diffusion of the pair of substitutional S and a vacancy on Al sites along the Σ3 (112)[1-10] symmetric tilt grain boundary in L12 Al3Sc
functional: DFT-PBEsol
remark: not checked against measurements
E_seg relative to the same defect in bulk Al3Sc (negative = bound): -1.69 eV

diffusion of the pair of substitutional Ti and a vacancy on Al sites along the coincidence interface of Al3Sc(111) with O-terminated α-quartz SiO2(0001), matched at 3:4 surface cells, rotated by 30°, SiO2 strained by 1.7% and 1.7%
functional: DFT-PBEsol
remark: the same calculation in r2SCAN missed its lab check; an idealized interface; not relaxed in its magnetic state; a lower structure may exist
E_seg relative to the same defect in bulk Al3Sc (negative = bound): -2.18 eV